W4VSi3 (space group No. 140), (321) facet
functional: DFT (r2SCAN)
work function: 4.45 eV

Hg2CuPtPd2 (space group No. 156), (11-20) facet
functional: DFT (r2SCAN)
work function: 4.77 eV

Mo2Ti2C3 (space group No. 12), (101) facet
functional: DFT (r2SCAN)
work function: 4.10 eV

fluorite-type Ga2Au, (100) facet
functional: DFT (r2SCAN)
work function: 4.62 eV

MnGe (manganese monogermanide) (space group No. 194), (11-23) facet
functional: DFT (r2SCAN)
work function: 4.27 eV

Hf3Cr3Si3H2 (space group Pmmn), (032) surface
functional: DFT (r2SCAN)
work function: 4.12 eV

VCr2MnTe6 (space group No. 162), (2-1-11) facet
functional: DFT (r2SCAN)
work function: 5.01 eV

Sn2CdAs2 (space group No. 141), (116) facet
functional: r2SCAN+rVV10
work function: 4.84 eV

Tc4W (space group No. 87), (312) facet
functional: DFT (r2SCAN)
work function: 4.23 eV

chromium germanium carbide MAX phase (space group No. 194), (10-12) facet
functional: DFT (r2SCAN)
work function: 4.35 eV

Hf2Mn3Si (space group P63/mmc), (0001) surface
functional: DFT (r2SCAN)
work function: 3.62 eV

WFeB (space group Pnma), (013) surface
functional: DFT (r2SCAN)
work function: 4.71 eV